DFT results

AM05 run on Ca2RuCuZn6 in No. 12 finished: density of states within about 0.4 eV of the Fermi level = 0.435 states/eV per atom